Relaxed structures from a DFT study of interstitial Cu at the (10-11) twin boundary in WC-type TaN

They can include metastable forms and reference structures, such as a clean host or a free molecule. Learned potentials proposed many of the starting structures, and made any amorphous part.

A slab (1 Cu, 128 N and 128 Ta atoms, net moment 4.2 μB), relaxed in r2SCAN with the first 32 atoms held:
257
Lattice="5.873 7.6913 0 -5.873 7.6913 0 0 0 42.07" pbc="T T F"
Ta -0.737 2.709 19.839
Ta -2.205 6.555 19.839
Ta 0.731 6.555 19.839
Ta 3.668 6.555 19.839
Ta -3.673 10.4 19.839
Ta -0.737 10.4 19.839
Ta 2.2 10.4 19.839
Ta 0.731 14.246 19.839
N -2.205 4.245 19.977
N 0.731 4.245 19.977
N -3.673 8.09 19.977
N -0.737 8.091 19.977
N 2.2 8.091 19.977
N 5.136 8.091 19.977
N -2.205 11.936 19.977
N 0.731 11.936 19.977
Ta -2.205 4.773 21.974
Ta 0.731 4.772 21.974
Ta -3.673 8.618 21.974
Ta -0.737 8.618 21.974
Ta 2.2 8.618 21.974
Ta 5.136 8.618 21.974
Ta -2.205 12.463 21.974
Ta 0.731 12.464 21.974
N -0.737 3.066 22.296
N 2.2 3.066 22.296
N -5.142 6.912 22.296
N -2.205 6.911 22.296
N 0.731 6.911 22.296
N 3.668 6.912 22.296
N -0.737 10.757 22.296
N 2.2 10.757 22.296
Cu -3.673 8.395 4.826
Ta -0.71 2.915 6.476
Ta 2.2 2.907 6.475
Ta -5.139 6.826 6.45
Ta -2.207 6.827 6.45
Ta 0.735 6.784 6.499
Ta 3.665 6.784 6.499
Ta -0.764 10.606 6.476
Ta 2.2 10.641 6.489
N -2.204 4.626 6.79
N 0.733 4.611 6.807
N -0.732 8.456 6.843
N 2.2 8.464 6.809
N 5.131 8.456 6.843
N -2.207 12.303 6.807
N 0.73 12.317 6.79
N -3.673 8.473 6.943
Ta -3.673 5.11 8.328
Ta -0.741 5.098 8.333
Ta 2.2 5.089 8.343
Ta 0.735 8.943 8.348
Ta 3.664 8.943 8.348
Ta -0.733 12.789 8.333
Ta 0.725 1.252 8.373
Ta -2.198 8.943 8.373
N -0.738 2.907 8.64
N 0.732 6.744 8.648
N 3.667 6.744 8.648
N -0.735 10.599 8.64
N 2.2 10.602 8.636
N 2.2 2.901 8.67
N -5.142 6.747 8.656
N -2.205 6.747 8.656
Ta -2.207 3.417 10.257
Ta 0.73 3.417 10.266
Ta -3.673 7.256 10.268
Ta -0.736 7.255 10.266
Ta 2.2 7.255 10.263
Ta 5.136 7.255 10.266
Ta -2.204 11.108 10.266
Ta 0.733 11.108 10.257
N 0.729 1.212 10.589
N -3.673 5.056 10.576
N -0.738 5.057 10.576
N 2.2 5.058 10.579
N -2.202 8.904 10.589
N 0.733 8.903 10.579
N 3.667 8.903 10.579
N -0.735 12.748 10.576
Ta -0.738 1.731 12.169
Ta -2.205 5.575 12.168
Ta 0.731 5.576 12.169
Ta 3.668 5.576 12.169
Ta -3.673 9.422 12.172
Ta -0.735 9.423 12.169
Ta 2.2 9.423 12.166
Ta 0.732 13.266 12.168
N -2.206 3.373 12.488
N 0.731 3.373 12.491
N -3.673 7.218 12.491
N -0.736 7.219 12.49
N 2.2 7.219 12.489
N 5.136 7.219 12.49
N -2.204 11.065 12.491
N 0.732 11.064 12.488
Ta -0.737 3.894 14.079
Ta 2.2 3.894 14.079
Ta -5.142 7.739 14.079
Ta -2.205 7.739 14.079
Ta 0.732 7.739 14.078
Ta 3.668 7.739 14.078
Ta -0.737 11.585 14.079
Ta 2.2 11.585 14.078
N -0.737 1.69 14.396
N -2.205 5.535 14.396
N 0.731 5.535 14.396
N 3.668 5.535 14.396
N -3.673 9.381 14.397
N -0.736 9.381 14.396
N 2.2 9.381 14.395
N 0.731 13.226 14.396
Ta 0.731 2.212 15.986
Ta -3.673 6.057 15.986
Ta -0.737 6.058 15.986
Ta 2.2 6.058 15.986
Ta -2.205 9.903 15.986
Ta 0.732 9.903 15.986
Ta 3.668 9.903 15.986
Ta -0.737 13.749 15.986
N -0.737 3.85 16.305
N 2.2 3.85 16.305
N -5.142 7.695 16.305
N -2.205 7.695 16.305
N 0.731 7.695 16.305
N 3.668 7.695 16.305
N -0.737 11.541 16.305
N 2.2 11.541 16.305
Ta -2.205 4.365 17.898
Ta 0.731 4.365 17.898
Ta -3.673 8.21 17.898
Ta -0.737 8.21 17.898
Ta 2.2 8.21 17.898
Ta 5.136 8.21 17.898
Ta -2.205 12.056 17.898
Ta 0.731 12.056 17.898
N 0.731 2.168 18.232
N -3.673 6.013 18.232
N -0.737 6.014 18.232
N 2.2 6.014 18.232
N -2.205 9.859 18.231
N 0.732 9.859 18.231
N 3.668 9.859 18.231
N -0.737 13.705 18.232
Ta 0.732 2.603 23.875
Ta -3.673 6.449 23.875
Ta -0.737 6.449 23.875
Ta 2.2 6.449 23.875
Ta -2.205 10.295 23.875
Ta 0.731 10.295 23.875
Ta 3.668 10.295 23.875
Ta -0.737 14.14 23.875
N -2.205 4.807 24.224
N 0.731 4.806 24.224
N 3.668 4.806 24.224
N -3.673 8.652 24.224
N -0.737 8.652 24.224
N 2.2 8.652 24.224
N 5.136 8.652 24.224
N 0.731 12.498 24.224
Ta -0.737 4.291 25.799
Ta 2.2 4.291 25.799
Ta -5.141 8.137 25.799
Ta -2.205 8.137 25.799
Ta 0.732 8.137 25.799
Ta 3.668 8.137 25.799
Ta -0.737 11.982 25.799
Ta 2.2 11.983 25.799
N 0.732 2.65 26.115
N -3.673 6.496 26.115
N -0.737 6.496 26.115
N 2.2 6.496 26.115
N -2.205 10.342 26.115
N 0.732 10.342 26.115
N 3.668 10.342 26.115
N -0.737 14.187 26.115
Ta -0.737 2.131 27.706
Ta -2.205 5.976 27.706
Ta 0.732 5.976 27.706
Ta 3.668 5.976 27.706
Ta -3.673 9.822 27.706
Ta -0.737 9.822 27.706
Ta 2.2 9.822 27.706
Ta 0.732 13.668 27.706
N -0.737 4.333 28.024
N 2.2 4.333 28.024
N -5.141 8.179 28.024
N -2.205 8.179 28.024
N 0.732 8.179 28.024
N 3.668 8.179 28.024
N -0.737 12.025 28.024
N 2.2 12.025 28.024
Ta -2.205 3.814 29.615
Ta 0.732 3.814 29.615
Ta -3.673 7.66 29.614
Ta -0.736 7.66 29.615
Ta 2.2 7.66 29.615
Ta 5.137 7.66 29.615
Ta -2.205 11.505 29.615
Ta 0.732 11.505 29.615
N -0.736 2.172 29.932
N -2.205 6.018 29.931
N 0.732 6.018 29.931
N 3.668 6.018 29.931
N -3.673 9.863 29.932
N -0.736 9.863 29.932
N 2.2 9.863 29.932
N 0.732 13.709 29.931
Ta 0.732 1.65 31.523
Ta -3.673 5.495 31.522
Ta -0.736 5.495 31.521
Ta 2.201 5.495 31.522
Ta -2.204 9.341 31.523
Ta 0.732 9.341 31.523
Ta 3.668 9.342 31.523
Ta -0.736 13.186 31.521
N -2.205 3.859 31.838
N 0.733 3.859 31.838
N -3.674 7.706 31.837
N -0.736 7.706 31.835
N 2.201 7.706 31.837
N 5.137 7.706 31.836
N -2.205 11.55 31.838
N 0.733 11.55 31.838
Ta -0.736 3.342 33.441
Ta 2.202 3.344 33.444
Ta -5.14 7.189 33.438
Ta -2.206 7.188 33.437
Ta 0.735 7.188 33.437
Ta 3.668 7.189 33.438
Ta -0.736 11.032 33.441
Ta 2.2 11.036 33.444
N -3.674 5.542 33.749
N -0.735 5.541 33.746
N 2.202 5.542 33.749
N -0.736 13.233 33.746
N 0.734 1.696 33.756
N -2.204 9.386 33.756
N 0.733 9.386 33.756
N 3.668 9.388 33.756
Ta -0.736 1.094 35.318
Ta -2.199 4.953 35.316
Ta 0.73 4.952 35.317
Ta 3.676 4.955 35.319
Ta -3.67 8.792 35.326
Ta -0.735 8.776 35.318
Ta 2.2 8.793 35.327
Ta 0.723 12.646 35.319
N -0.735 3.518 35.573
N 2.203 3.521 35.58
N -5.14 7.347 35.571
N -2.208 7.339 35.568
N 0.738 7.34 35.568
N 3.669 7.348 35.571
N -0.736 11.206 35.567
N 2.2 11.216 35.582

A slab (128 N and 128 Ta atoms, net moment 6.3 μB), relaxed in r2SCAN with the first 32 atoms held:
256
Lattice="5.873 7.6913 0 -5.873 7.6913 0 0 0 42.07" pbc="T T F"
Ta -0.737 2.709 19.839
Ta -2.205 6.555 19.839
Ta 0.731 6.555 19.839
Ta 3.668 6.555 19.839
Ta -3.673 10.4 19.839
Ta -0.737 10.4 19.839
Ta 2.2 10.4 19.839
Ta 0.731 14.246 19.839
N -2.205 4.245 19.977
N 0.731 4.245 19.977
N -3.673 8.09 19.977
N -0.737 8.091 19.977
N 2.2 8.091 19.977
N 5.136 8.091 19.977
N -2.205 11.936 19.977
N 0.731 11.936 19.977
Ta -2.205 4.773 21.974
Ta 0.731 4.772 21.974
Ta -3.673 8.618 21.974
Ta -0.737 8.618 21.974
Ta 2.2 8.618 21.974
Ta 5.136 8.618 21.974
Ta -2.205 12.463 21.974
Ta 0.731 12.464 21.974
N -0.737 3.066 22.296
N 2.2 3.066 22.296
N -5.142 6.912 22.296
N -2.205 6.911 22.296
N 0.731 6.911 22.296
N 3.668 6.912 22.296
N -0.737 10.757 22.296
N 2.2 10.757 22.296
Ta -0.738 2.937 6.5
Ta 2.199 2.937 6.5
Ta -5.143 6.783 6.5
Ta -2.206 6.783 6.5
Ta 0.73 6.783 6.5
Ta 3.667 6.783 6.5
Ta -0.738 10.629 6.5
Ta 2.199 10.629 6.5
N -2.206 4.611 6.814
N 0.731 4.611 6.814
N -3.674 8.457 6.814
N -0.738 8.457 6.814
N 2.199 8.457 6.814
N 5.136 8.457 6.814
N -2.206 12.302 6.814
N 0.731 12.302 6.814
Ta 0.731 1.246 8.35
Ta -3.674 5.092 8.35
Ta -0.738 5.092 8.35
Ta 2.199 5.092 8.35
Ta -2.206 8.938 8.35
Ta 0.731 8.938 8.35
Ta 3.667 8.938 8.35
Ta -0.738 12.783 8.35
N -0.738 2.897 8.647
N 2.199 2.897 8.647
N -5.142 6.742 8.647
N -2.206 6.742 8.647
N 0.731 6.742 8.647
N 3.667 6.742 8.647
N -0.738 10.588 8.647
N 2.199 10.588 8.647
Ta -2.206 3.409 10.267
Ta 0.731 3.409 10.267
Ta -3.674 7.255 10.267
Ta -0.738 7.255 10.267
Ta 2.199 7.255 10.267
Ta 5.136 7.255 10.267
Ta -2.206 11.101 10.267
Ta 0.731 11.101 10.267
N 0.731 1.207 10.579
N -3.674 5.053 10.579
N -0.737 5.053 10.579
N 2.199 5.053 10.579
N -2.206 8.899 10.579
N 0.731 8.899 10.579
N 3.667 8.899 10.579
N -0.737 12.744 10.579
Ta -0.737 1.728 12.171
Ta -2.206 5.574 12.171
Ta 0.731 5.574 12.171
Ta 3.667 5.574 12.171
Ta -3.674 9.419 12.171
Ta -0.737 9.419 12.171
Ta 2.199 9.419 12.171
Ta 0.731 13.265 12.171
N -2.205 3.37 12.488
N 0.731 3.37 12.488
N -3.674 7.216 12.488
N -0.737 7.216 12.488
N 2.199 7.216 12.488
N 5.136 7.216 12.488
N -2.205 11.062 12.488
N 0.731 11.062 12.488
Ta -0.737 3.892 14.08
Ta 2.199 3.892 14.08
Ta -5.142 7.738 14.08
Ta -2.205 7.738 14.08
Ta 0.731 7.738 14.08
Ta 3.668 7.738 14.08
Ta -0.737 11.583 14.08
Ta 2.199 11.583 14.08
N -0.737 1.688 14.395
N -2.205 5.534 14.395
N 0.731 5.534 14.395
N 3.668 5.534 14.395
N -3.674 9.379 14.395
N -0.737 9.379 14.395
N 2.199 9.379 14.395
N 0.731 13.225 14.395
Ta 0.731 2.211 15.987
Ta -3.674 6.057 15.987
Ta -0.737 6.057 15.987
Ta 2.199 6.057 15.987
Ta -2.205 9.902 15.987
Ta 0.731 9.902 15.987
Ta 3.668 9.902 15.987
Ta -0.737 13.748 15.987
N -0.737 3.849 16.304
N 2.2 3.849 16.304
N -5.142 7.695 16.304
N -2.205 7.694 16.304
N 0.731 7.695 16.304
N 3.668 7.695 16.304
N -0.737 11.54 16.304
N 2.199 11.54 16.304
Ta -2.205 4.364 17.898
Ta 0.731 4.364 17.899
Ta -3.673 8.21 17.898
Ta -0.737 8.21 17.898
Ta 2.2 8.21 17.898
Ta 5.136 8.21 17.898
Ta -2.205 12.056 17.898
Ta 0.731 12.056 17.898
N 0.732 2.167 18.23
N -3.673 6.013 18.23
N -0.737 6.013 18.23
N 2.2 6.013 18.23
N -2.205 9.859 18.23
N 0.731 9.859 18.23
N 3.668 9.859 18.23
N -0.737 13.704 18.23
Ta 0.732 2.603 23.875
Ta -3.673 6.449 23.875
Ta -0.737 6.449 23.875
Ta 2.2 6.449 23.875
Ta -2.205 10.295 23.875
Ta 0.731 10.295 23.875
Ta 3.668 10.295 23.875
Ta -0.737 14.14 23.875
N -2.205 4.807 24.223
N 0.731 4.806 24.223
N 3.668 4.807 24.223
N -3.673 8.652 24.223
N -0.737 8.652 24.223
N 2.2 8.652 24.223
N 5.136 8.652 24.223
N 0.731 12.498 24.223
Ta -0.737 4.291 25.799
Ta 2.2 4.291 25.799
Ta -5.141 8.137 25.799
Ta -2.205 8.137 25.799
Ta 0.732 8.137 25.799
Ta 3.668 8.137 25.799
Ta -0.737 11.982 25.799
Ta 2.2 11.982 25.799
N 0.732 2.65 26.115
N -3.673 6.496 26.115
N -0.737 6.496 26.115
N 2.2 6.496 26.115
N -2.205 10.342 26.115
N 0.732 10.342 26.115
N 3.668 10.342 26.115
N -0.737 14.187 26.115
Ta -0.737 2.131 27.705
Ta -2.205 5.976 27.705
Ta 0.732 5.976 27.705
Ta 3.668 5.976 27.705
Ta -3.673 9.822 27.705
Ta -0.737 9.822 27.705
Ta 2.2 9.822 27.705
Ta 0.732 13.668 27.705
N -0.737 4.333 28.024
N 2.2 4.333 28.024
N -5.141 8.179 28.024
N -2.205 8.179 28.024
N 0.732 8.179 28.024
N 3.668 8.179 28.024
N -0.737 12.025 28.024
N 2.2 12.025 28.024
Ta -2.205 3.814 29.614
Ta 0.732 3.814 29.614
Ta -3.673 7.66 29.614
Ta -0.736 7.66 29.614
Ta 2.2 7.66 29.614
Ta 5.137 7.66 29.614
Ta -2.205 11.505 29.615
Ta 0.732 11.505 29.614
N -0.736 2.172 29.932
N -2.204 6.018 29.931
N 0.732 6.018 29.931
N 3.668 6.018 29.931
N -3.673 9.863 29.932
N -0.736 9.864 29.932
N 2.2 9.864 29.932
N 0.732 13.709 29.931
Ta 0.732 1.649 31.523
Ta -3.672 5.495 31.521
Ta -0.736 5.494 31.521
Ta 2.2 5.494 31.521
Ta -2.204 9.341 31.523
Ta 0.732 9.342 31.523
Ta 3.668 9.341 31.523
Ta -0.736 13.187 31.521
N -2.205 3.858 31.838
N 0.732 3.858 31.838
N -3.671 7.707 31.836
N -0.736 7.706 31.836
N 2.2 7.706 31.836
N 5.136 7.707 31.836
N -2.204 11.55 31.839
N 0.732 11.551 31.838
Ta -0.737 3.341 33.441
Ta 2.202 3.342 33.441
Ta -5.141 7.189 33.435
Ta -2.201 7.189 33.437
Ta 0.732 7.187 33.437
Ta 3.666 7.189 33.437
Ta -0.735 11.036 33.443
Ta 2.199 11.036 33.443
N -3.67 5.544 33.745
N -0.735 5.54 33.747
N 2.2 5.541 33.747
N -0.738 13.236 33.745
N 0.733 1.695 33.758
N -2.202 9.388 33.758
N 0.733 9.388 33.753
N 3.667 9.388 33.758
Ta -0.737 1.086 35.322
Ta 0.732 4.946 35.32
Ta -2.207 4.955 35.32
Ta 3.673 4.955 35.319
Ta -3.67 8.777 35.322
Ta -0.728 8.79 35.326
Ta 2.193 8.79 35.326
Ta 0.733 12.657 35.316
N -0.737 3.525 35.573
N 2.203 3.527 35.574
N -5.14 7.334 35.566
N -2.197 7.338 35.569
N 0.733 7.334 35.562
N 3.662 7.338 35.569
N -0.729 11.221 35.578
N 2.195 11.22 35.578

A slab (1 Cu, 128 N and 128 Ta atoms, net moment 0.5 μB), relaxed in r2SCAN with the first 32 atoms held:
257
Lattice="5.873 7.6913 0 -5.873 7.6913 0 0 0 42.07" pbc="T T F"
Ta -0.737 2.709 19.839
Ta -2.205 6.555 19.839
Ta 0.731 6.555 19.839
Ta 3.668 6.555 19.839
Ta -3.673 10.4 19.839
Ta -0.737 10.4 19.839
Ta 2.2 10.4 19.839
Ta 0.731 14.246 19.839
N -2.205 4.245 19.977
N 0.731 4.245 19.977
N -3.673 8.09 19.977
N -0.737 8.091 19.977
N 2.2 8.091 19.977
N 5.136 8.091 19.977
N -2.205 11.936 19.977
N 0.731 11.936 19.977
Ta -2.205 4.773 21.974
Ta 0.731 4.772 21.974
Ta -3.673 8.618 21.974
Ta -0.737 8.618 21.974
Ta 2.2 8.618 21.974
Ta 5.136 8.618 21.974
Ta -2.205 12.463 21.974
Ta 0.731 12.464 21.974
N -0.737 3.066 22.296
N 2.2 3.066 22.296
N -5.142 6.912 22.296
N -2.205 6.911 22.296
N 0.731 6.911 22.296
N 3.668 6.912 22.296
N -0.737 10.757 22.296
N 2.2 10.757 22.296
Ta -0.738 2.942 6.495
Ta 2.199 2.942 6.495
Ta -5.142 6.788 6.495
Ta -2.206 6.788 6.495
Ta 0.731 6.788 6.495
Ta 3.667 6.788 6.495
Ta -0.738 10.633 6.495
Ta 2.199 10.633 6.495
N -2.206 4.613 6.815
N 0.731 4.613 6.815
N -3.674 8.459 6.815
N -0.737 8.459 6.815
N 2.199 8.459 6.815
N 5.136 8.459 6.815
N -2.206 12.305 6.815
N 0.731 12.305 6.815
Ta 0.731 1.248 8.349
Ta -3.674 5.094 8.349
Ta -0.737 5.094 8.349
Ta 2.199 5.094 8.349
Ta -2.206 8.939 8.349
Ta 0.731 8.939 8.349
Ta 3.667 8.939 8.349
Ta -0.737 12.785 8.349
N -0.737 2.898 8.646
N 2.199 2.898 8.646
N -5.142 6.744 8.646
N -2.206 6.744 8.646
N 0.731 6.744 8.646
N 3.667 6.744 8.646
N -0.737 10.589 8.646
N 2.199 10.589 8.646
Ta -2.206 3.411 10.266
Ta 0.731 3.411 10.266
Ta -3.674 7.256 10.266
Ta -0.737 7.256 10.266
Ta 2.199 7.256 10.266
Ta 5.136 7.256 10.267
Ta -2.206 11.102 10.267
Ta 0.731 11.102 10.267
N 0.731 1.209 10.579
N -3.674 5.054 10.579
N -0.737 5.054 10.579
N 2.199 5.054 10.579
N -2.206 8.9 10.579
N 0.731 8.9 10.579
N 3.667 8.9 10.579
N -0.737 12.746 10.579
Ta -0.737 1.728 12.171
Ta -2.205 5.574 12.171
Ta 0.731 5.574 12.171
Ta 3.668 5.574 12.171
Ta -3.674 9.42 12.171
Ta -0.737 9.42 12.171
Ta 2.199 9.42 12.171
Ta 0.731 13.265 12.171
N -2.205 3.371 12.488
N 0.731 3.371 12.488
N -3.674 7.217 12.488
N -0.737 7.217 12.488
N 2.199 7.217 12.488
N 5.136 7.217 12.488
N -2.205 11.062 12.488
N 0.731 11.062 12.488
Ta -0.737 3.892 14.08
Ta 2.2 3.892 14.08
Ta -5.142 7.738 14.08
Ta -2.205 7.738 14.08
Ta 0.731 7.738 14.08
Ta 3.668 7.738 14.08
Ta -0.737 11.584 14.08
Ta 2.2 11.584 14.08
N -0.737 1.688 14.395
N -2.205 5.534 14.395
N 0.731 5.534 14.395
N 3.668 5.534 14.395
N -3.674 9.38 14.395
N -0.737 9.38 14.395
N 2.2 9.38 14.395
N 0.731 13.225 14.395
Ta 0.731 2.211 15.987
Ta -3.673 6.057 15.987
Ta -0.737 6.057 15.987
Ta 2.2 6.057 15.987
Ta -2.205 9.902 15.987
Ta 0.731 9.902 15.987
Ta 3.668 9.903 15.987
Ta -0.737 13.748 15.987
N -0.737 3.849 16.304
N 2.2 3.849 16.304
N -5.142 7.695 16.304
N -2.205 7.695 16.304
N 0.731 7.695 16.304
N 3.668 7.695 16.304
N -0.737 11.54 16.304
N 2.2 11.54 16.304
Ta -2.205 4.364 17.898
Ta 0.731 4.364 17.898
Ta -3.673 8.21 17.898
Ta -0.737 8.21 17.898
Ta 2.2 8.21 17.898
Ta 5.136 8.21 17.898
Ta -2.205 12.056 17.898
Ta 0.731 12.056 17.898
N 0.732 2.167 18.231
N -3.673 6.013 18.231
N -0.737 6.013 18.231
N 2.2 6.013 18.231
N -2.205 9.859 18.23
N 0.731 9.859 18.23
N 3.668 9.859 18.23
N -0.737 13.704 18.231
Ta 0.731 2.603 23.875
Ta -3.673 6.449 23.875
Ta -0.737 6.449 23.875
Ta 2.2 6.449 23.875
Ta -2.205 10.295 23.875
Ta 0.731 10.295 23.875
Ta 3.668 10.295 23.875
Ta -0.737 14.14 23.875
N -2.205 4.807 24.223
N 0.731 4.806 24.224
N 3.668 4.806 24.224
N -3.673 8.652 24.223
N -0.737 8.652 24.224
N 2.2 8.652 24.223
N 5.136 8.652 24.224
N 0.731 12.498 24.223
Ta -0.737 4.291 25.799
Ta 2.2 4.291 25.799
Ta -5.142 8.137 25.799
Ta -2.205 8.137 25.799
Ta 0.732 8.137 25.798
Ta 3.668 8.137 25.799
Ta -0.737 11.982 25.798
Ta 2.2 11.982 25.798
N 0.732 2.65 26.115
N -3.673 6.496 26.114
N -0.737 6.496 26.115
N 2.2 6.496 26.115
N -2.206 10.342 26.115
N 0.732 10.342 26.114
N 3.669 10.342 26.115
N -0.737 14.187 26.114
Ta -0.736 2.131 27.706
Ta -2.205 5.976 27.705
Ta 0.732 5.976 27.705
Ta 3.668 5.976 27.705
Ta -3.674 9.822 27.706
Ta -0.737 9.822 27.705
Ta 2.201 9.822 27.705
Ta 0.732 13.668 27.704
N -0.736 4.333 28.025
N 2.199 4.333 28.025
N -5.141 8.18 28.025
N -2.206 8.18 28.024
N 0.732 8.18 28.023
N 3.669 8.18 28.024
N -0.738 12.024 28.024
N 2.201 12.025 28.023
Ta -2.202 3.812 29.615
Ta 0.732 3.812 29.619
Ta -3.674 7.661 29.614
Ta -0.737 7.662 29.612
Ta 2.201 7.662 29.612
Ta 5.137 7.661 29.614
Ta -2.207 11.503 29.615
Ta 0.732 11.504 29.611
N -0.734 2.172 29.938
N -2.203 6.018 29.928
N 0.732 6.018 29.931
N 3.667 6.018 29.928
N -3.675 9.864 29.938
N -0.74 9.864 29.932
N 2.203 9.864 29.932
N 0.732 13.709 29.927
Ta 0.732 1.653 31.539
Ta -3.671 5.487 31.513
Ta -0.734 5.493 31.518
Ta 2.199 5.492 31.519
Ta -2.21 9.345 31.53
Ta 0.732 9.349 31.518
Ta 3.674 9.346 31.53
Ta -0.738 13.178 31.513
N -2.196 3.852 31.848
N -3.671 7.707 31.83
N -0.739 7.714 31.824
N 2.204 7.713 31.825
N 5.134 7.707 31.83
N -2.215 11.543 31.849
N 0.732 11.545 31.836
N 0.732 3.852 31.861
Ta -5.142 7.167 33.412
Ta -2.203 7.182 33.416
Ta 0.734 7.216 33.408
Ta 3.667 7.183 33.417
Ta -0.745 11.029 33.445
Ta 2.209 11.031 33.447
Ta -0.727 3.348 33.478
Ta 2.191 3.349 33.48
N -3.669 5.531 33.717
N -0.734 5.56 33.718
N 2.199 5.56 33.719
N -0.741 13.22 33.717
N 0.733 1.681 33.792
N -2.221 9.384 33.79
N 0.734 9.395 33.768
N 3.682 9.386 33.787
Ta -2.225 5.002 35.319
Ta 3.696 4.996 35.324
Ta 0.729 5.122 35.299
Ta -0.745 8.77 35.316
Ta 2.214 8.783 35.326
Ta 0.731 12.637 35.311
Ta -0.726 1 35.362
Ta -3.687 8.681 35.368
N -5.145 7.205 35.515
N -2.198 7.261 35.559
N 0.738 7.319 35.553
N 3.662 7.267 35.557
N -0.747 11.236 35.577
N 2.216 11.242 35.586
N -0.709 3.707 35.671
N 2.172 3.72 35.681
Cu 0.736 2.708 36.675
